{"formula": "hexagonal LaAuO₂", "sg": "P6₃/mmc", "case": "point defect Mg_La, substitution level 1/8", "xc": "RPBE", "remark": "doubtful: a missing or small moment may come from starting with too little spin, or none", "total spin magnetic moment of the cell [Bohr magnetons]": 0.000, "largest atomic spin magnetic moment [Bohr magnetons]": 0.000}
{"formula": "GaInSeTe", "case": "two-dimensional structure", "xc": "PBEsol", "remark": "doubtful", "ionization energy [eV]": 4.88}
{"formula": "Ti3C2F", "sg": "P-4m2", "case": "P substituting for C, 1 in 8", "xc": "PBEsol", "substitution energy E_sub [eV]": -0.62}
{"formula": "monoclinic Co₄Ir", "sg": "C2/m", "case": "(1 0 0)-oriented surface, d_slab = 7.3 Å", "xc": "PBE", "E_vac − E_F [eV]": 4.54}
{"formula": "tetragonal Ga₂V₅Nb", "sg": "P4̄m2", "xc": "SevenNet-0 (machine-learned potential)", "E_form [eV per atom]": -0.17}
{"formula": "rhombohedral Pb₄SSeTe₂", "sg": "R3m", "xc": "LDA", "isotropic shear modulus μ (Hill approximation) [GPa]": 30.76, "modulus of elasticity (Hill average) [GPa]": 77.66, "single-crystal elastic constant C11 [GPa]": 94.30, "single-crystal elastic constant C12 [GPa]": 27.55}
{"formula": "tetragonal zirconium(IV) oxide", "sg": "P4₂/nmc", "case": "(1 0 0)-oriented surface, d_slab = 3.6 Å", "xc": "PBE", "conduction band minimum below the vacuum level [eV]": 2.56, "experimental value": "ZrO2 (phase not stated): electron affinity 2.4 eV"}
{"formula": "W₂MoS₃Te₃", "case": "two-dimensional structure", "xc": "HSE06", "theoretical band-gap energy [eV]": 1.59}
{"formula": "CrB-type CaSi", "sg": "Cmcm", "case": "Sb substituting for Si, 1 in 16", "xc": "PBEsol", "density of states within about 0.4 eV of the Fermi energy [states/eV per atom]": 0.449}
{"formula": "rhombohedral Pt₂PBr", "sg": "R3m", "case": "two-dimensional structure, thickness 1 layer", "xc": "PBE+D3(BJ)", "remark": "doubtful", "conduction band minimum below the vacuum level [eV]": 5.01}
{"formula": "cubic MnFe", "sg": "Pm3̄m", "case": "(1 1 0)-oriented surface, d_slab = 5.9 Å", "xc": "r²SCAN", "remark": "doubtful: two programs disagree under PBEsol", "shortest interatomic distance [angstrom]": 2.428}
{"formula": "spinel titanium disulphide", "xc": "HSE06", "theoretical minimum direct band gap [eV]": 0.260}